DFT results

Calculations on Sr6Bi2PN (space group P21/c) with r2SCAN+rVV10 shifted to the HSE06 gap yield a n(0) of 2.98, an electronic contribution to the dielectric constant of 8.90, a refractive index n (λ = 589 nm) of 3.67, a Δn (long-wavelength limit) of 0.030, a 589 nm birefringence of 0.093 and a photon energy at which the direct absorption coefficient reaches 1 μm⁻¹ of 1.15 eV.

With r2SCAN shifted to the HSE06 gap, we obtain for monoclinic LiCu₂BP₂O₈(OH)₂ (space group No. 15) a n(0) of 1.67, an electronic contribution to the dielectric constant of 2.78, a refractive index n (λ = 589 nm) of 1.69, a Δn (long-wavelength limit) of 0.070, a 589 nm birefringence of 0.076 and a V-number of 41.

Calculations on monoclinic lanthanum scandium telluride LaSc₃Te₆ (space group No. 11) with r2SCAN shifted to the HSE06 gap + SOC yield a n(0) of 3.54, an electronic contribution to the dielectric constant of 12.5, a refractive index n (λ = 589 nm) of 4.01, a Δn (long-wavelength limit) of 0.130, a 589 nm birefringence of 0.274 and a photon energy at which the direct absorption coefficient reaches 1 μm⁻¹ of 0.42 eV.

Calculations on orthorhombic CrVO₄ (space group No. 63) with r2SCAN+U shifted to the HSE06 gap yield a n(0) of 2.20, an electronic contribution to the dielectric constant of 4.84, a refractive index n (λ = 589 nm) of 2.28, a Δn (long-wavelength limit) of 0.105, a 589 nm birefringence of 0.113 and a V-number of 21.

With r2SCAN+rVV10 shifted to the HSE06 gap, we obtain for tetragonal FrPbI₂Br (space group No. 123) a n(0) of 2.26, an electronic contribution to the dielectric constant of 5.13, a refractive index n (λ = 589 nm) of 2.64, a Δn (long-wavelength limit) of 0.184, a 589 nm birefringence of 0.346 and a photon energy at which the direct absorption coefficient reaches 1 μm⁻¹ of 1.87 eV.

With r2SCAN shifted to the HSE06 gap + SOC, we obtain for cubic barium cadmium uranium oxide Ba₂CdUO₆ (space group No. 225) a n(0) of 2.00, an electronic contribution to the dielectric constant of 4.01, a refractive index n (λ = 589 nm) of 2.05, a V-number of 33, a photon energy at which the direct absorption coefficient reaches 1 μm⁻¹ of 4.41 eV and a calculated absorption onset relative to the band gap of 1.08 eV.

Calculations on monoclinic potassium copper tantalum selenide K₃Cu₃Ta₂Se₈ (space group No. 15) with r2SCAN+rVV10 shifted to the HSE06 gap yield a n(0) of 2.37, an electronic contribution to the dielectric constant of 5.61, a refractive index n (λ = 589 nm) of 2.57, a Δn (long-wavelength limit) of 0.160, a 589 nm birefringence of 0.201 and a V-number of 7.7.

Calculations on trigonal potassium yttrium vanadium chloride KYVCl₆ (space group No. 163) with r2SCAN+U+rVV10 shifted to the HSE06 gap yield a n(0) of 1.69, an electronic contribution to the dielectric constant of 2.85, a refractive index n (λ = 589 nm) of 1.71, a Δn (long-wavelength limit) of 0.025, a 589 nm birefringence of 0.029 and a V-number of 40.

With r2SCAN+rVV10 shifted to the HSE06 gap, we obtain for monoclinic SbH₃C₂O₄F₆ (space group No. 9) a n(0) of 1.50, an electronic contribution to the dielectric constant of 2.26, a refractive index n (λ = 589 nm) of 1.51, a Δn (long-wavelength limit) of 0.159, a 589 nm birefringence of 0.168 and a V-number of 65.

Calculations on monoclinic calcium europium bromide CaEuBr₄ (space group No. 10) with r2SCAN+rVV10 shifted to the HSE06 gap yield a n(0) of 1.74, an electronic contribution to the dielectric constant of 3.04, a refractive index n (λ = 589 nm) of 1.78, a Δn (long-wavelength limit) of 0.062, a 589 nm birefringence of 0.078 and a V-number of 26.

With r2SCAN shifted to the HSE06 gap, we obtain for Mg2SiSe4 (space group Pnma) a n(0) of 2.37, an electronic contribution to the dielectric constant of 5.60, a refractive index n (λ = 589 nm) of 2.48, a Δn (long-wavelength limit) of 0.091, a 589 nm birefringence of 0.105 and a V-number of 16.

Calculations on monoclinic lead protactinium chloride PbPaCl₆ (space group No. 12) with r2SCAN+rVV10 shifted to the HSE06 gap yield a n(0) of 1.81, an electronic contribution to the dielectric constant of 3.27, a refractive index n (λ = 589 nm) of 1.84, a Δn (long-wavelength limit) of 0.085, a 589 nm birefringence of 0.093 and a V-number of 36.

Calculations on tetragonal silver platinum fluoride Ag₂PtF₆ (space group No. 136) with r2SCAN shifted to the HSE06 gap yield a n(0) of 1.85, an electronic contribution to the dielectric constant of 3.43, a refractive index n (λ = 589 nm) of 1.95, a Δn (long-wavelength limit) of 0.023, a 589 nm birefringence of 0.044 and a V-number of 10.

With r2SCAN+rVV10 shifted to the HSE06 gap, we obtain for triclinic C₁₆H₁₄Cl₂N₂O₂ (space group No. 2) a n(0) of 1.96, an electronic contribution to the dielectric constant of 3.86, a refractive index n (λ = 589 nm) of 2.16, a Δn (long-wavelength limit) of 0.810, a 589 nm birefringence of 1.171 and a photon energy at which the direct absorption coefficient reaches 1 μm⁻¹ of 2.73 eV.

Calculations on tetragonal RbSrI₂Cl (space group No. 123) with r2SCAN+rVV10 shifted to the HSE06 gap yield a n(0) of 1.72, an electronic contribution to the dielectric constant of 2.95, a refractive index n (λ = 589 nm) of 1.75, a Δn (long-wavelength limit) of 0.041, a 589 nm birefringence of 0.048 and a V-number of 27.

Calculations on triclinic gallium selenide GaSe₂ (space group No. 1) with r2SCAN+rVV10 shifted to the HSE06 gap yield a n(0) of 2.87, an electronic contribution to the dielectric constant of 8.23, a refractive index n (λ = 589 nm) of 3.32, a Δn (long-wavelength limit) of 0.786, a 589 nm birefringence of 1.341 and a photon energy at which the direct absorption coefficient reaches 1 μm⁻¹ of 1.67 eV.

Calculations on Ti4Ge(PO4)6 (space group R3) with r2SCAN+U shifted to the HSE06 gap yield a n(0) of 1.84, an electronic contribution to the dielectric constant of 3.39, a refractive index n (λ = 589 nm) of 1.90, a Δn (long-wavelength limit) of 0.009, a 589 nm birefringence of 0.010 and a V-number of 22.

With r2SCAN shifted to the HSE06 gap + SOC, we obtain for rhombohedral potassium bismuth indium chloride KBiIn₂Cl₆ (space group No. 146) a n(0) of 2.02, an electronic contribution to the dielectric constant of 4.06, a refractive index n (λ = 589 nm) of 2.12, a Δn (long-wavelength limit) of 0.017, a 589 nm birefringence of 0.018 and a V-number of 12.

With r2SCAN shifted to the HSE06 gap, we obtain for monoclinic barium lutetium fluoride BaLuF₅ (space group No. 15) a n(0) of 1.55, an electronic contribution to the dielectric constant of 2.41, a refractive index n (λ = 589 nm) of 1.56, a Δn (long-wavelength limit) of 0.015, a 589 nm birefringence of 0.015 and a V-number of 100.

Calculations on trigonal manganese bromide MnBr₂ (space group No. 164) with r2SCAN+U+rVV10 shifted to the HSE06 gap yield a n(0) of 1.95, an electronic contribution to the dielectric constant of 3.81, a refractive index n (λ = 589 nm) of 2.00, a Δn (long-wavelength limit) of 0.043, a 589 nm birefringence of 0.048 and a V-number of 30.

Calculations on C22H17As (space group P21) with r2SCAN+rVV10 shifted to the HSE06 gap yield a n(0) of 2.00, an electronic contribution to the dielectric constant of 4.00, a refractive index n (λ = 589 nm) of 2.23, a Δn (long-wavelength limit) of 0.456, a 589 nm birefringence of 0.867 and a photon energy at which the direct absorption coefficient reaches 1 μm⁻¹ of 2.64 eV.

Calculations on rhombohedral As₂Se₂S (space group No. 166) with r2SCAN+rVV10 shifted to the HSE06 gap yield a n(0) of 5.01, an electronic contribution to the dielectric constant of 25.1, a refractive index n (λ = 589 nm) of 6.59, a Δn (long-wavelength limit) of 0.717, a 589 nm birefringence of 1.544 and a photon energy at which the direct absorption coefficient reaches 1 μm⁻¹ of 1.07 eV. When As2Se2S (amorphous) is measured, the refractive index is 2.7 (at 1550 nm).

With r2SCAN shifted to the HSE06 gap, we obtain for monoclinic scandium nickel platinum antimonide Sc₂NiPtSb₂ (space group No. 6) a n(0) of 4.01, an electronic contribution to the dielectric constant of 16.1, a refractive index n (λ = 589 nm) of 4.80, a Δn (long-wavelength limit) of 0.031, a 589 nm birefringence of 0.116 and a photon energy at which the direct absorption coefficient reaches 1 μm⁻¹ of 1.34 eV.

With r2SCAN+rVV10 shifted to the HSE06 gap, we obtain for orthorhombic cesium magnesium telluride Cs₂MgTe₂ (space group No. 72) a n(0) of 2.07, an electronic contribution to the dielectric constant of 4.27, a refractive index n (λ = 589 nm) of 2.18, a Δn (long-wavelength limit) of 0.046, a 589 nm birefringence of 0.060 and a V-number of 12.